Calculated properties

DFT (r2SCAN) gives MgZrPtAg in F-43m an average Bader volume per Mg atom of 5.7 Å3, an average Bader volume per Zr atom of 13.9 Å3, an average Bader volume per Pt atom of 29.6 Å3 and an average Bader volume per Ag atom of 22.6 Å3.
DFT (r2SCAN) predicts that La6RuGe2 in P-62m has a ΔH<sub>f</sub> of -0.59 eV per atom.
DFT (r2SCAN) predicts that SrMg<sub>5</sub>Ir<sub>2</sub> in Immm has an average Bader charge of Sr of 1.37 e, an average Bader charge of Mg of 1.33 e and an average Bader charge of Ir of -4.02 e.
DFT (r2SCAN) predicts that Pd6CuGa in P4/mmm has an average Bader volume per Pd atom of 15.3 Å3, an average Bader volume per Cu atom of 11.4 Å3 and an average Bader volume per Ga atom of 11.7 Å3.
DFT (r2SCAN) predicts that La<sub>3</sub>Ga<sub>3</sub>Ge in Imm2 has an atomic volume of 26.2 Å³/atom.
r2SCAN+U gives CrTa<sub>2</sub>O<sub>5</sub>N in P1 a compression modulus of 234 GPa.
r2SCAN+U+rVV10 predicts that Li<sub>2</sub>SnVBr<sub>6</sub> in R3 has a magnetization M of 0.00 μB/atom.
DFT (r2SCAN) predicts that EuLi₄N₂ in I4₁/amd has a density of electronic states at ε<sub>F</sub> of 0.11 per eV per atom.
DFT (r2SCAN) predicts that ZrTi<sub>2</sub>Pd<sub>8</sub> in C2/m has an absolute value of eQV_zz/h at the titanium nucleus of 2.12 MHz and a highest pure quadrupole resonance frequency of titanium of 0.441 MHz.
r2SCAN+U predicts that Li2VOF4 in Cc has a nearest-neighbour bond length d(V–O) of 1.65 Å, a nearest-neighbour bond length d(Li–F) of 1.87 Å and a nearest-neighbour bond length d(V–F) of 1.88 Å.
DFT (r2SCAN) predicts that Ca2Ag2Ga in Immm has a calcium 3d density of states at the Fermi energy per eV per calcium atom of 0.33, a silver 4d density of states at the Fermi energy per eV per silver atom of 0.045, a gallium 4s density of states at the Fermi energy per eV per gallium atom of 0.030 and a gallium 4p density of states at the Fermi energy per eV per gallium atom of 0.76.
r2SCAN+rVV10 shifted to the HSE06 gap gives C<sub>8</sub>H<sub>6</sub>Cl<sub>4</sub>CuN<sub>4</sub> in P2<sub>1</sub>/c a threshold energy for direct absorption of 1 per micrometer of 3.39 eV, a theoretical energy difference ΔE (absorption onset minus band gap) of 0.09 eV, a threshold energy for direct absorption of 10 per micrometer of 5.13 eV, an α<sub>dir</sub>(589 nm) of 0.00 per μm and a photovoltaic efficiency limit of a 0.5 μm film from direct optical transitions of 1.2 %.
DFT (r2SCAN) gives Ti<sub>2</sub>O(PO<sub>4</sub>)<sub>2</sub> in C2/m a 3d-projected electron count per Ti site in the occupied bands of 1.9, an occupied Ti 3d band centre relative to the VBM of -3.64 eV, a 3p-projected electron count per P site in the occupied bands of 1.0, an occupied P 3p band centre relative to the VBM of -5.22 eV, a 2p-projected electron count per O site in the occupied bands of 4.9 and an occupied O 2p band centre relative to the VBM of -2.90 eV.
DFT (r2SCAN) gives Y<sub>2</sub>Co<sub>2</sub>Al in Cmmm an yttrium 4d density of states at the Fermi energy per eV per yttrium atom of 0.40, a cobalt 3d density of states at the Fermi energy per eV per cobalt atom of 0.33 and an aluminum 3p density of states at the Fermi energy per eV per aluminum atom of 0.49.
r2SCAN+U predicts that CsCrAs2O7 in P21/c has a m<sub>h</sub>* along c of 3.9 m_e and a b-axis hole effective mass of 14 m_e.
DFT (r2SCAN) gives fluorite-type LuH2 in Fm-3m a C<sub>11</sub> of 160 GPa, a C<sub>12</sub> of 66.3 GPa and a C<sub>44</sub> of 86.2 GPa.